First-principles data

When threefold-coordinated Si atom bonded to two N and one O, close to the Si4O5N2/Si(001) interface (1.9 Å into the amorphous Si4O5N2 from interface 1, total charge 0, reaction: Si-H + H2O → Si-OH + H2) is calculated with r2SCAN (remark: one path at one site in one model; not checked against measurements), the ΔEIS relative to a lone neutral passivated DB and H2O gas is -0.38 eV, the ΔETS relative to a lone neutral passivated DB and H2O gas is 1.45 eV and the EFS relative to isolated neutral passivated site + H2O(g) is -0.98 eV.
We ran RPBE on the Si dangling bond with one Ge, one O and one Si neighbour near the interface of HfO2/SiO2 on (001)-oriented Si0.75Ge0.25 strained to Si (0.6 Å into the Si0.75Ge0.25 from interface 1, the upper (001) face of Si0.75Ge0.25 against SiO2, total charge 0, reaction: Si-H + H2O → Si-OH + H2) (remark: one path at one site in one model; not checked against measurements) and found that its ΔEIS relative to a lone neutral passivated DB and H2O gas is -0.98 eV and its ΔETS relative to a lone neutral passivated DB and H2O gas is 2.25 eV.
When a •Si≡Si_3 centre near the interface of Si(001)/SiO2/HfO2 (0.6 Å into the Si from interface 4, the lower (001) face of Si against SiO2, total charge 0, reaction: Si-F + H2O → Si-OH + HF) is calculated with HSE06 (remark: one path at one site in one model; not checked against measurements), the ΔEIS relative to a lone neutral passivated DB and H2O gas is 0.44 eV, the ΔETS relative to a lone neutral passivated DB and H2O gas is 1.77 eV and the EFS relative to isolated neutral passivated site + H2O(g) is 0.77 eV.
When a Si dangling bond (three O back bonds) near the interface of SiO2 with the polar faces of 4H-SiC (4.6 Å into the amorphous SiO2 from interface 1, the Si face, (0001), of 4H-SiC against SiO2, total charge 0, reaction: Si-F + H2O → Si-OH + HF) is calculated with r2SCAN+rVV10 (remark: one path at one site in one model; not checked against measurements), the ΔEIS relative to a lone neutral passivated DB and H2O gas is -0.48 eV and the EFS relative to isolated neutral passivated site + H2O(g) is -0.06 eV.
When a Si dangling bond with three Si back-bonds near the SiO2/Si0.75Ge0.25(001) interface, the Si0.75Ge0.25 strained to Si (0.8 Å into the Si0.75Ge0.25 from interface 2, total charge 0, reaction: Si-H + H2O → Si-OH + H2) is calculated with HSE06 (remark: one path at one site in one model; not checked against measurements), the ΔEIS relative to a lone neutral passivated DB and H2O gas is 0.47 eV, the ΔETS relative to a lone neutral passivated DB and H2O gas is 1.74 eV and the EFS relative to isolated neutral passivated site + H2O(g) is 0.32 eV.
We ran HISS on Si dangling bond back-bonded to two Si and one O near the Al2O3/Si(001) interface (0.6 Å into the Si from interface 1, the upper (001) face of Si against Al2O3, total charge 0, reaction: Si-H + H2O → Si-OH + H2) (remark: one path at one site in one model; not checked against measurements) and found that its ΔEIS relative to a lone neutral passivated DB and H2O gas is -0.13 eV, its ΔETS relative to a lone neutral passivated DB and H2O gas is 1.29 eV and its EFS relative to isolated neutral passivated site + H2O(g) is -0.05 eV.
When a Si dangling bond back-bonded to three N atoms near the interface of Si3N4 on the polar faces of GaN (1.0 Å into the amorphous Si3N4 from interface 2, the N face, (000-1), of GaN against Si3N4, total charge 0, reaction: Si-H + H2O → Si-OH + H2) is calculated with HISS (remark: one path at one site in one model; not checked against measurements), the ΔEIS relative to a lone neutral passivated DB and H2O gas is -0.07 eV, the ΔETS relative to a lone neutral passivated DB and H2O gas is 1.97 eV and the EFS relative to isolated neutral passivated site + H2O(g) is 0.29 eV.